Simulation summary

With r2SCAN+D3(BJ), we obtain for substitutional Br on the Se site (site 1 of 2) in alpha-gold monoselenide (1 of 12 replaced) a density of electronic states g(E) within roughly 0.4 eV on either side of the Fermi level of 0.176 states/eV per atom.
With r2SCAN, we obtain for a neutral Ag vacancy in AgCuAl2 [Pmmm] (32-atom cell) a density of electronic states g(E) within roughly 0.4 eV on either side of the Fermi level of 0.287 states/eV per atom.
With LDA, we obtain for a sheet of Sn2SSe [Pmc21] (3 layers) (remark: doubtful) an electron affinity of 3.76 eV.
With PBE, we obtain for ordered Mg0.25Hg0.75S [P3m1] a V/N of 26.0 A^3/atom.
With optB86b-vdW, we obtain for substitutional vanadium on the Mn site in MnCo2Ge (manganese cobalt germanide) [Fm-3m] (x_V = 12.5%) a density of electronic states g(E) within roughly 0.4 eV on either side of the Fermi level of 0.463 states/eV per atom, a spin polarisation of the electronic states near the Fermi level of 43.94 %, a total magnetization of the cell of 38.03 μB and a maximum atom-resolved spin moment of 3.048 μB.
With PBE, we obtain for a (010)-oriented surface of intermetallic Fe3Co [Cmmm] (thickness t = 8.1 Å) a mean NN distance of 2.425 Å, an extent of the slab's atomic coordinates along the surface normal of 6.077 Å and a minimum distance between any two atoms of 2.370 Å.
With AM05, we obtain for YSc5N6 (yttrium scandium nitride) [C2/m] (remark: doubtful: it includes the strain energy of another functional's geometry) a ΔE_f of -1.89 eV/atom.
With LDA, we obtain for a neutral missing Se atom in GeSe6Sn2 [P-31m] (supercell size: 27 atoms) (remark: doubtful: it relaxed to a cell whose proportions differ from the given one's by over 8%) a calculated ε(lowest unoccupied) − ε(highest occupied) of 0.000 eV.
With PBEsol, we obtain for Ga2S2Se [Cc] a V/N of 22.5 A^3/atom.
Calculations on a (001)-oriented surface of rock-salt magnesium oxide (thickness t = 6.3 Å) with r2SCAN yield an electron affinity of 1.29 eV. In experiments on MgO (rocksalt, Fm-3m), the electron affinity is 0.85 eV (300 K).
Calculations on a neutral missing Ni atom in CeNiAs (cerium nickel arsenide) [P6_3/mmc] (supercell size: 24 atoms) with PBEsol yield an average nearest-neighbor outward relaxation at the defect site of -0.036 Å and a maximum displacement of a host atom from its unrelaxed position of 0.036 Å.
With PBEsol, we obtain for GaAlSe3 (gallium aluminum selenide) [Cm] (remark: without LO-TO splitting) a highest-frequency Γ mode without LO–TO splitting of 394 cm^-1.
Calculations on a 2D sheet of HfTaTe4 (hafnium tantalum telluride) [P2/m] (2 ML) with PBEsol yield a density of electronic states g(E) within roughly 0.2 eV on either side of the Fermi level of 0.509 states/eV per atom.
With PBEsol, we obtain for F substituting for O (next to 3 Cu and 1 Zn) in CuZnO2 [P3m1] (1 in 18) (remark: doubtful: the average over energy may be far from the value at the Fermi level itself, and can even change the other way) a density of electronic states g(E) within roughly 0.4 eV on either side of the Fermi level of 0.726 states/eV per atom.
With rVV10, we obtain for GePb5Se6Sn2Te2 [Cm] a ΔE_f of -0.42 eV/atom.
Calculations on a (001)-oriented surface of protactinium dicarbide [I4/mmm] (thickness t = 15.2 Å) with LDA (remark: doubtful: it includes the strain energy of another functional's geometry) yield a surface energy of 1.95 J/m².